Calculated properties

We ran HSE06-D3(BJ)//r²SCAN+rVV10 on the reaction SiH2* → SiH* + H* (decomposition of an adsorbed fragment; the group's H moves to a surface Si atom that is two bonds from its site) bridging the two atoms of one dimer (Si and Si) on otherwise clean silicon(001)-2×1, strained by +3.0% in-plane (surface supercell of 2.51 nm²) (remark: not checked against measurements; a bare dimer is flat rather than buckled in some state; on this stretched face a flat dimer may be lower; the path was followed in a higher electronic state) and found that its reaction energy is 0.15 eV. When CH3CH2CH(a) → CH3CH2C(a) + H(a) on the Si-terminated (111) face of TiSi2, Strukturbericht C54 is calculated with RPBE//rev-vdW-DF2 (remark: not checked against measurements), the reaction energy (each species adsorbed separately) is 0.30 eV. When the reaction Zn(N(CH3)2)(C2H5)* → Zn(N(CH3)2)* + C2H5* on W(110) is calculated with RPBE//rev-vdW-DF2 (remark: this method puts whole depositions too far uphill), the reaction energy (each species adsorbed separately) is -0.35 eV. When scission of surface-bound Si(CH3)3 into surface-bound Si(CH3)2 and CH3 on Ni(111) is calculated with r²SCAN+rVV10//rev-vdW-DF2 (remark: not checked against measurements), the reaction energy (each species adsorbed separately) is -0.27 eV.